Calculated properties

According to r2SCAN meta-GGA, an O atom (neighbours Zn at 1.95 Å (which has 4 O), In at 2.07 Å (5 O), In at 2.12 Å (6 O); 2.51 Å from the defect) at interstitial H (charge -1; as H on metal; nearest metals Zn at 1.7 Å, Zn at 1.8 Å, In at 2.2 Å, Zn at 2.5 Å and In at 3.2 Å) in InGaZnO4 in the amorphous state (remark: not checked against measurements; a learned potential made the glass; usually not the lowest form at this charge; without the cell's charged background, about 0.2 eV higher per unit of positive charge; with the core hole its sign may differ) has an initial-state ΔBE(O 1s) vs. the O mean in the defect-free film of -0.75 eV and an O 1s binding energy shift without final-state effects, relative to the same atom in the absence of the defect of -0.40 eV.